Simulation summary

Within LC-ωPBE-D3(BJ)/SMD//B3LYP-D4, the aqueous cleavage of the Si-O bond of Si(CH3)3-OSi(OH)3 (a cluster model of a silylated oxide or low-k film) by HF with H3O⁺ (microsolvated by 3 additional H2O, c(preassociated etchant) = 1 mol/L, direct path without an adduct) (remark: this method missed its lab check) is found to have a Gibbs energy barrier at 25 °C (largest rise from the reactants or any minimum reached first) of 97.5 kJ/mol and a log10 of the Eyring rate per bond in s⁻¹ (25 °C, 1 mol/L of preassociated etchant) of -4.3.

Within r2SCAN+rVV10//rev-vdW-DF2, formation of cyclo[C(C)CHCHCHCH]* and H* from cyclo[C(CH)CHCHCHCH]* on the Ir(111) facet (remark: not checked against measurements) is found to have a reaction energy (each species adsorbed separately) of -0.04 eV.

Within PBEsol ΔSCF on r2SCAN geometries, F on O's site in alpha-quartz SiO2 (space group P3221) (charge -1, atom: Si with 3 O at 1.67 to 1.74 Å, 1 F at 1.72 Å and 1 Si at 2.41 Å, 1.2 Å from the defect) (remark: such values missed their lab check; the frozen core may make Si's shifts 10 to 20% too large) is found to have a core-level Si 2p binding-energy shift (relative to the perfect crystal) of -1.84 eV.

The reaction Mo(NtBu)2(NMe2)2 → Mo(NtBu)2(NMe2)* + NMe2* (Mo(NtBu)2(NMe2)2 = bis(tert-butylimido)bis(dimethylamido)molybdenum) on bare W(110) (1.48 nm² cell, gas at 10 Pa) was studied in transition-state theory on rev-vdW-DF2//r2SCAN+rVV10 (remark: this method missed its lab check on sticking probabilities; a higher saddle may lie on the way; the saddle may be that of another motion), where its log10 of the net rate per site in s⁻¹, ignoring competing reactions (150 °C) equals 4.2, its log10 of the net rate per site in s⁻¹, ignoring competing reactions (250 °C) equals 4.1, its log10 of the net rate per site in s⁻¹, ignoring competing reactions (350 °C) equals 4.0 and its log10 of the net rate per site in s⁻¹, ignoring competing reactions (450 °C) equals 3.9.

Within harmonic transition-state theory on rev-vdW-DF2, NHNH* dissociation to NHN* + H* at the (0001) surface of ruthenium (remark: this method missed its lab check on barriers) is found to have a log10 of the forward rate constant in s⁻¹ (200 °C) of 4.1, a log10 of the forward rate constant in s⁻¹ (300 °C) of 5.7, a log10 of the forward rate constant in s⁻¹ (400 °C) of 6.9, a log10 of the backward rate constant in s⁻¹ (300 °C, per site at unit coverages) of 2.8 and a log10 of the reaction probability per collision from the gas (300 °C) of 0.0.

A Zn atom (neighbours O at 1.88, 1.91, 1.92 and 2.07 Å; nearest metal Zn at 2.89 Å; 2.64 Å from the defect) at an O vacancy (charge +1; the missing O was bonded to 1 In, 1 Ga and 2 Zn; nearest metals In at 1.7 Å, Ga at 2.0 Å, Zn at 2.3 Å, Zn at 2.6 Å and Ga at 3.5 Å) in InGaZnO4 quenched into the amorphous state at 3 K ps⁻¹ was studied in LAK on r2SCAN geometries (remark: not checked against measurements; a learned potential made the glass; the isotropic part lacks core polarization; this form is never the stable one in HSE06), where its isotropic ⁶⁷Zn hyperfine coupling equals -8.0 MHz, its principal ⁶⁷Zn hyperfine value (smallest in size) equals -7.0 MHz, its principal ⁶⁷Zn hyperfine value (middle in size) equals -7.6 MHz and its principal ⁶⁷Zn hyperfine value (largest in size) equals -9.4 MHz.

The reaction N-H* + HfCp(NMe2)3 → N-Hf(C5H5)(NMe2)2* + HNMe2 (HfCp(NMe2)3 = (cyclopentadienyl)tris(dimethylamido)hafnium) at a full inhibitor layer of benzenethiol (bound by PhSH + NH2* → C6H5S* + NH3; 3.4 per nm²) on amorphous Si3N4 with 4.3×10¹⁴ cm⁻² NH2 and 4.3×10¹⁴ cm⁻² NH (1.16 nm² surface unit cell, gas-phase pressure of 10 Pa) was studied in transition-state theory on optB88-vdW//r2SCAN+rVV10 (remark: not checked against measurements; from a constrained structure, not a true saddle; its edge-sharing tetrahedra may be unusually reactive; one patch of a glass that a learned potential made; the final products' energy is unknown; the slab has a lower form; with estimated vibrations), where its log10 of the net rate per site in s⁻¹, ignoring competing reactions (150 °C) equals -80.0, its log10 of the net rate per site in s⁻¹, ignoring competing reactions (250 °C) equals -65.6 and its log10 of the net rate per site in s⁻¹, ignoring competing reactions (350 °C) equals -55.7.

zinc blende AlN (fully relaxed cell) was studied in RPA@r2SCAN on r2SCAN+rVV10 geometries (remark: not checked against measurements), where its energy relative to the wurtzite phase equals 49.8 meV per formula unit.

Within r²SCAN, the point defect B_O in alpha-gallia is found to have a Bader charge of the B atom (defect charge +5) of 2.41 e, a Bader charge of the B atom (defect charge +3) of 2.40 e, a Bader charge of the B atom (defect charge +1) of 1.45 e, a Bader charge of the B atom (defect charge -1) of -0.78 e and a Bader charge of the B atom (defect charge -2) of -0.91 e.

Within optB88-vdW on rev-vdW-DF2 geometries, an ordered monolayer of the carboxylic acid C7H6O2 (R-COOH → RCOO* + H*, R = phenyl, H* on a surface anion) on bare monoclinic HfO2(-111) substrate (grafting density 4.58 molecules/nm², 2 per simulation cell) (remark: not checked against measurements) is found to have a reaction energy per molecule (from the uncoated surface and the gas, negative if favourable) of -2.61 eV.

In on Ta's site in ferroelectric LiTaO3 (space group R3c) (with the pure elements as reservoirs) was studied in rev-vdW-DF2 with HSE06 band edges (remark: not checked against measurements), where its formation energy with Fermi level in mid gap equals 6.43 eV and its most stable charge with Fermi level in mid gap equals -2 e.

H at a vacancy trap on the N sublattice of NbN (niobium mononitride) (space group P-6m2, hexagonal) was studied in PBEsol on rescaled r2SCAN geometries (remark: not checked against measurements), where its log10 of the vacancies per host atom needed to trap half of the H (100 °C) equals -11.9, its log10 of the vacancies per host atom needed to trap half of the H (400 °C) equals -6.9 and its log10 of the vacancies per host atom needed to trap half of the H (800 °C) equals -4.7.

An O atom (bonded to 2 Ga and 2 Zn; to 2 Ga and 1 Zn without the defect; 2.44 Å from the defect) at an O vacancy holding two H (charge 0; as two H on metals; the missing O was bonded to 2 Ga and 1 Zn; nearest metals Ga at 1.8 Å, Zn at 1.9 Å, Ga at 2.2 Å, Zn at 3.2 Å and Ga at 3.2 Å) in amorphous Ga-Zn-O with Ga:Zn = 1:1 was studied in r²SCAN (remark: such values missed their lab check; a learned potential made the glass), where its quadrupole coupling C_Q of ¹⁷O equals 2.10 MHz and its field-gradient asymmetry η equals 0.13.

AlFI3 adsorbed on the Al/Rh-terminated RhAl(110) surface was studied in RPBE//rev-vdW-DF2 (remark: the same calculation in rev-vdW-DF2 missed its lab check; an adsorbate has partly split; some starts fell apart, so it may be short-lived), where its formation energy (against Al(s), HF(g), HI(g) and H2(g)) equals -5.92 eV.

the gas-phase reaction Mo(OMe)6 → MoH(OMe)5 + HCHO was studied in PBE0-D3(BJ) (remark: not checked against measurements), where its reaction enthalpy at 298 K equals 175.7 kJ/mol and its reaction entropy at 298 K and 1 bar equals 170 J/(mol K).

Within r2SCAN+rVV10, a 5-layer WS2 slab with the stacking sequence AbA-CaC-AbA-CaC-AbA (stacking written from the bottom layer up, anion sites capitalized) (remark: not checked against measurements) is found to have a valence band maximum relative to the vacuum above (at Γ) of -5.346 eV, a share of the valence band maximum on layer 1 from the bottom of 6 %, a share of the valence band maximum on layer 2 from the bottom of 24 %, a share of the valence band maximum on layer 3 from the bottom of 40 %, a share of the valence band maximum on layer 4 from the bottom of 24 % and a share of the valence band maximum on layer 5 from the bottom of 6 %.

Within r²SCAN, the Σ = 19 (532)[-111] symmetrical tilt GB in fcc Cu (remark: this method missed its lab check) is found to have a grain boundary energy of 0.943 J/m² and an excess volume per area of 0.24 Å.

Within r²SCAN, Zn_i migration in C (carbon) (space group Fd-3m, cubic) (path: the lowest for long-range travel, charge +2) (remark: this method missed its lab check) is found to have a lowest principal value of the saddle's elastic dipole less the ground state's orientation average (positive if it expands the crystal) of -18.6 eV, a middle principal value of the saddle's elastic dipole less the ground state's orientation average (positive if it expands the crystal) of 14.7 eV and a highest principal value of the saddle's elastic dipole less the ground state's orientation average (positive if it expands the crystal) of 14.7 eV.

Within r2SCAN+rVV10, Si-doped tetragonal HfO2 (P42/nmc) with 6.25% of the cation sites substituted (on a (111) polar-phase template at 0% epitaxial strain, in its own energetically favored orientation, one Hf30Si2O64 quasirandom configuration) (remark: the tetragonal cell is distorted, and is tetragonal only on average) is found to have a mean Bader charge of Si of 3.31 e, a mean Bader charge of Hf of 2.74 e and a mean Bader charge of O of -1.39 e.

The point defect Si_Sn in rutile stannic oxide (with 1 × 10²⁰ cm⁻³ of charge-neutral defects) was studied in HSE06 (partly with r2SCAN force constants) + T-matrix and Boltzmann transport (remark: the same calculation in r2SCAN missed its lab check), where its mean phonon-defect scattering rate (1.5 THz) equals 0.88 ns⁻¹, its mean phonon-defect scattering rate (2 THz) equals 2.7 ns⁻¹, its mean phonon-defect scattering rate (3 THz) equals 15 ns⁻¹, its mean phonon-defect scattering rate (4 THz) equals 44 ns⁻¹, its mean phonon-defect scattering rate (6 THz) equals 92 ns⁻¹ and its mean phonon-defect scattering rate (8 THz) equals 100 ns⁻¹.

An O atom (neighbours Ga at 1.93 Å (which has 4 O), Ga at 2.09 Å (6 O), In at 2.14 Å (6 O), In at 2.33 Å (6 O)) in amorphous 1:2:1 indium-gallium-zinc oxide (defect-free, melt-quenched sample 3, broadened by 1 eV, energy scale aligned to the experimental peak of ZnO) was studied in r2SCAN with half a core hole (remark: not checked against measurements; a learned potential made the glass), where its peak cross-section of the O K-edge absorption (1st of 2 peaks) equals 1.15 Mb and its peak cross-section of the O K-edge absorption (2nd of 2 peaks) equals 1.20 Mb.

Within HSE06, the point defect Be_C in 4H-carborundum (k configuration on the C sublattice, M(q = 0) = 2 μ_B, M(q = -1) = 1 μ_B) (remark: the same atoms are lower as another defect; the spin is unsure) is found to have a mass-weighted displacement ΔQ between the charge states (0/-1) of 1.00 amu^½ Å and a largest displacement of an atom between the charge states (0/-1) of 0.09 Å.

Within PW6B95-D3(BJ)//ωB97X-D3(BJ), the reactant complex of the gas-phase reaction Al(CH3CH(CH3)O)(CH3)2 + Si(O)(OSiH3)3 → Al(CH3CH(CH3)O)(CH2)(CH3) + Si(OH)(OSiH3)3 (doublet; second reactant: a molecular model of a non-bridging oxygen, which is an Si-O radical; surface modeled: silica) (remark: not checked against measurements) is found to have an enthalpy at 298 K relative to the separated reactants of -288.1 kJ/mol.

Within r²SCAN, an O atom (bonded to 1 In and 3 Zn; 2.69 Å from the defect) at an O vacancy holding two H (charge 0; as two H on metals; the missing O was bonded to 1 In and 3 Zn; nearest metals Zn at 1.8 Å, In at 2.1 Å, Zn at 2.1 Å, Zn at 2.6 Å and Zn at 3.5 Å) in amorphous 1:1:2 indium-gallium-zinc oxide (remark: such values missed their lab check; a learned potential made the glass) is found to have a quadrupole coupling C_Q of ¹⁷O of -1.39 MHz and a field-gradient asymmetry η of 0.71.